Calculated properties

Compound  Space group  Case  Method  Remark  Result
Al1 O4 W1  No. 12  (001) plane strained biaxially by +2.4%  GLLB-SC  doubtful  hole mass (harmonic mean over directions) 7.013 m_e
Mg1 Pb5 S3 Se3  No. 123  -  DFT (r2SCAN)  -  hole mass (harmonic mean over directions) 0.173 m_e; shear modulus (Hill average) 23.46 GPa; Young's modulus (Hill average) 60.99 GPa; elastic constant C11 93.57 GPa; elastic constant C12 51.22 GPa
Ga1 In1 O4 Zn1  No. 160  (10-10) plane strained biaxially by +1%  PBEsol+D3  doubtful  hole mass (harmonic mean over directions) 1.107 m_e
Ba2 O5 Sc2  No. 123  under 6 GPa pressure  DFT-PBEsol  doubtful  hole mass (harmonic mean over directions) 1.071 m_e
Cd1 Pb1 Se2  No. 186  uniaxially strained by -1.5% along [11-20]  DFT (r2SCAN)  -  hole mass (harmonic mean over directions) 1.251 m_e; energy relative to the unstrained cell 0.749 meV/atom; uniaxial stress, positive in tension -0.488 GPa
F3 H1 Si1  No. 173  under 8 GPa pressure  r2SCAN+rVV10  doubtful  hole mass (harmonic mean over directions) 5.316 m_e
cubic perovskite BaZrO₃  -  -  MS2  doubtful  hole mass (harmonic mean over directions) 1.241 m_e
Cd2 P1 Sb3 Si2  No. 5  -  DFT-PBEsol  -  hole mass (harmonic mean over directions) 0.089 m_e
K1 Rb1 S1 Zn1  No. 216  -  AM05  -  hole mass (harmonic mean over directions) 0.645 m_e; elastic constant C12 16.26 GPa
Bi2 S3  No. 159  (0001) plane strained biaxially by +0.8%  DFT (r2SCAN)  doubtful  hole mass (harmonic mean over directions) 1.189 m_e
Mg3 S6 Te2 Zn5  No. 156  -  vdW-DF2  -  hole mass (harmonic mean over directions) 0.305 m_e
C1 S2  No. 136  -  HISS  doubtful  hole mass (harmonic mean over directions) 1.068 m_e
O8 Sb2 Sr3  No. 166  (0001) plane strained biaxially by +1%  DFT-PBEsol  doubtful  hole mass (harmonic mean over directions) 2.906 m_e
CSe2  Cmce  -  DFT (r2SCAN)  -  hole mass (harmonic mean over directions) 1.075 m_e
Ca2ZnWO6  I4/m  -  DFT-PBEsol  doubtful  hole mass (harmonic mean over directions) 0.725 m_e
Ba1 O6 Pb1 Sn2  No. 38  (001) plane strained biaxially by -0.5%  DFT-PBEsol  doubtful  hole mass (harmonic mean over directions) 1.358 m_e
Sn4GeTe5  I4  +2% biaxial strain in the (001) plane  DFT (r2SCAN)  -  hole mass (harmonic mean over directions) 0.136 m_e; energy relative to the unstrained cell 8.823 meV/atom; mean in-plane stress, positive in tension 2.185 GPa
Cr2 S3 Se1  No. 156  -  r2SCAN+D3(BJ)  doubtful: the gap is so narrow that the bands may be inverted  hole mass (harmonic mean over directions) 2.092 m_e
α-MoTe₂  -  (11-20) plane strained biaxially by +1.5%  DFT (LDA)  -  hole mass (harmonic mean over directions) 1.555 m_e; energy relative to the unstrained cell 3.149 meV/atom; mean in-plane stress, positive in tension 1.383 GPa
BaSr2MgAs2O  I4mm  on the lattice of BaSr2MgSb2O  hybrid DFT (HSE06)  doubtful  hole mass (harmonic mean over directions) 0.447 m_e
C4H10N2O4  P212121  -  r2SCAN+D3(BJ)-ATM  -  hole mass (harmonic mean over directions) 4.169 m_e
Ag1 B1 C4 N4  No. 215  -  PBEsol+D3(BJ)  doubtful  hole mass (harmonic mean over directions) 3.718 m_e
Pb2 S1 Se7 Sn6  No. 8  (010) plane strained biaxially by +2%  rev-vdW-DF2  -  hole mass (harmonic mean over directions) 0.218 m_e; energy relative to the unstrained cell 3.189 meV/atom; mean in-plane stress, positive in tension 0.919 GPa
Cd4 Se3 Te1  No. 8  -  DFT-PBEsol  -  hole mass (harmonic mean over directions) 0.137 m_e